Computed values

Crystal & Symmetry & System & Method & Result & experiment \\
\hline
CMgN$_2$ & Pnma & at 6 GPa & DFT (PBEsol) & frequency of the lowest Γ-point optical mode (negative values denote imaginary frequencies) 112.2 cm⁻¹; direction-averaged lattice contribution to the thermal conductivity at 300 K 20.49 W m-1 K-1; average κ$_L$ at 300 K (isotopically pure) 21.18 W m-1 K-1 & - \\
KNa$_2$Sb & Fm-3m & - & HSE03 & calculated band gap E$_g$ 1.37 eV & band gap 1.0 eV (cubic, AlCu2Mn type, p-type) \\
As$_3$Sr & C2/m & - & DFT (PBEsol) & V/N 24.9 Å3/atom & - \\
LaOSbTa & P4/nmm & - & DFT (r2SCAN) & density of states within about 0.2 eV of the Fermi energy 0.614 states/eV per atom & - \\